Calculated properties

| crystal | space group | case | theory | remark | result |
|---|---|---|---|---|---|
| monoclinic In2GaAl2P5 | Cm, #8 | neutral interstitial In (In_i), 30-atom cell | DFT-PBEsol | - | maximum displacement of a host atom from its unrelaxed position 2.298 Å |
| (11-20) trigonal ScGaAlN3 surface | P3m1, #156 | 4.8 Å film | DFT-PBE | - | electron affinity 3.06 eV |
| rhombohedral ScIn3O6 | R3, #146 | - | DFT-r2SCAN | doubtful: it includes the strain energy of another functional's geometry | ΔHf -2.35 eV/atom |
| (10-10) hcp Hf surface | P6_3/mmc, #194 | 5.5 Å film | DFT-PBEsol | - | mean nearest-neighbour (NN) spacing 2.959 Å; film thickness t from the outermost nuclear positions 3.338 Å; minimum atomic pair distance r_min 2.959 Å |
| (100) tetragonal Ti2Cu surface | I4/mmm, #139 | 5.8 Å film | DFT-r2SCAN | - | surface formation energy 2.23 J/m^2 |
| TiTaNbC3 | Imm2 | (010) surface, 8.9 Å film | rev-vdW-DF2 | - | average DOS within approximately ±0.2 eV of the Fermi level 0.278 states/eV per atom |
| Cd3Se2Te | P3m1 | Sb substituting for Te, 1 in 4 | DFT-r2SCAN | - | lattice constant a 4.409 Å; unit-cell parameter c 10.99 Å; mean distance between the dopant and its 4 nearest neighbours 2.765 Å; relative variation of the volume per atom -0.335 % |
| (11-20) trigonal Cd2AsCl surface | P3m1, #156 | 9.0 Å film | DFT (LDA) | - | ionization energy 5.40 eV |
| trigonal YAlO3 | P3m1, #156 | - | PBE0@PBE | - | theoretical VBM–CBM gap 5.20 eV |
| Ga5AlP5As | P1 | - | DFT-PBEsol | - | V/N 20.8 Å^3/atom |
| trigonal TiSnSe4 | P-3m1, #164 | - | rSCAN | - | average DOS within approximately ±0.4 eV of the Fermi level 0.203 states/eV per atom |
| CdP2SnS6 | R-3 | sheet, 3 layers | HSE06@PBE | - | electron affinity 3.72 eV |
| trigonal InAlPSb | P3m1, #156 | Pb replacing In (Pb_In), 1 in 9 | DFT-PBE | - | average DOS within approximately ±0.4 eV of the Fermi level 0.184 states/eV per atom |
| orthorhombic Ge3Si3N8 | Imm2, #44 | Bi replacing Ge (Bi_Ge) (4-fold site), 1 in 6 | PBE0 | doubtful | total spin magnetic moment of the cell 0.000 μB; highest spin moment of any atom 0.000 μB |
| Bi4Te5S | - | 2D sheet | DFT-PBEsol | doubtful | ionization energy 5.44 eV |
| rhombohedral In2PAs | R3m, #160 | - | PET-OMAD-S (machine-learned potential) | - | ΔHf -0.20 eV/atom |